Calculated properties

- [Ge(C2O4)(H2O)](aq), distorted trigonal pyramidal, singlet, ligand bound by 2 carboxyl O; ligand, in any protonation state: oxalate: ωB97M-V/SMD//B3LYP-D4 with no outer waters HOMO level -10.314 eV, LUMO energy (may be a diffuse state) 0.405 eV, solvation free energy (continuum model) -140.9 kJ/mol, total dipole moment 14.00 D
- [Pb(C4H3O6)(H2O)]⁻(aq), distorted seesaw, singlet, ligand bound by 1 alcohol O, 1 alcohol OH and 1 carboxyl O, protonated at coordinated alcohol O; ligand, in any protonation state: L-tartrate: ωB97M-V/SMD//B3LYP-D4 with no outer waters HOMO level -9.057 eV, LUMO energy (may be a diffuse state) 0.613 eV, solvation free energy (continuum model) -377.9 kJ/mol, dipole moment relative to the centre of mass 22.53 D